crystal  symmetry  case  theory  remark  result
SrAu6Si(11-20) slab  R-3m  10.1 Å film  HSE06  -  density of electronic states g(E) within roughly 0.2 eV on either side of the Fermi level 0.218 states/eV per atom
Y5NiPb3  P6_3/mcm  neutral Ni-site vacancy (VNi), 36-atom cell, from the pure elements  r²SCAN  -  formation energy E_f 0.09 eV
VW3N4  Pmm2  Mo-on-W substitution (Mo_W) (site 1 of 3), 1 in 12  PBEsol  -  substitutional energy -0.49 eV
InGa4AlN6  R3  -  SCAN  -  calculated widest band gap in the vicinity of the Fermi level 2.083 eV; calculated electronic gap between occupied and empty levels 2.083 eV
Cs2KMoBrCl5  I4mm  -  PBEsol+DMFT  -  maximum long-time d-shell magnetic moment in the paramagnetic phase 2.828 μ_B; largest instantaneous d-shell magnetic moment 3.014 μ_B
tetragonal SrTiO3  I4/mcm  N-on-O substitution (NO) (6-fold site), 1 in 24  HSE06  doubtful: it includes the strain energy of another functional's geometry  substitutional energy 5.58 eV
ordered In0.375Ga0.375Al0.25As  Cm  Be-on-Al substitution (BeAl) (site 1 of 2), 1 in 6  MS1  doubtful: it includes the strain energy of another functional's geometry  substitutional energy 1.41 eV
PtB  -  (100) film, about 8 Å thick, with Ni for the outermost Pt  HSE12  -  work function φ 4.84 eV
K2SCl6  C2/m  -  PBEsol  -  lowest zone-center optical phonon frequency (negative if imaginary) 14.93 cm^-1; ε∞ (isotropic average) 3.899; directionally averaged long-wavelength refractive index 1.974
MnRh2In  Fm-3m  Zn-on-In substitution (ZnIn), 1 in 8  PBEsol+DMFT  not the ground state  maximum long-time d-shell magnetic moment in the paramagnetic phase 4.023 μ_B; largest instantaneous d-shell magnetic moment 4.120 μ_B
In3NP2(010) slab  Imm2  11.9 Å film  HSE06  -  valence band maximum below the vacuum level 5.63 eV
Sr2Ag3Zn  Fmmm  Na-on-Sr substitution (NaSr) (next to 8 Ag and 4 Zn), 1 in 12  PBEsol  -  substitutional energy 1.10 eV
In3AlAs2Sb2  Pm  Pb substituting for In (site 3 of 3), 1 in 12  r²SCAN  -  lattice parameter along the a axis 7.658 angstrom; length of lattice vector b 4.444 angstrom; unit-cell edge length c 7.674 angstrom; average distance from the dopant site to its 4 nearest neighbors 2.869 angstrom; relative change in volume per atom 1.272 %
MnNi3(100) slab  I4/mmm  3.5 Å film  r²SCAN  not the ground state  work function φ 4.40 eV
Sr2Cu2ZnO2S2  I4/mmm  -  LDA  doubtful: it includes the strain energy of another functional's geometry  E_f -1.68 eV/atom
CsPdCl3  Ibam  (010) surface, 13.6 Å film  PBEsol  -  electron affinity (EA) 3.95 eV